First-principles data

rhombohedral Au1 Ba2 Li7 in R3m, no. 160 by r2SCAN+rVV10 → formation energy from the elements -0.1 eV/atom
orthorhombic F1 H2 Li3 in Cmc2₁, no. 36 by r2SCAN → formation energy from the elements -1.3 eV/atom